Simulation summary

| Formula | Space group | System | Theory | Remark | Result |
|---|---|---|---|---|---|
| tetragonal Ti2Co3Al | P4/mmm, #123 | -2.25% biaxial strain in the (001) plane, other dimensions held | DFT (PBEsol) | doubtful | E_strain 17.54 meV per atom |
| trigonal In3AlNAs3 | P3m1, #156 | +2.4% biaxial strain in the (0001) plane, other dimensions held | vdW-DF | - | E_strain 10.91 meV per atom; ⟨σ_∥⟩ (tension positive) 2.623 GPa |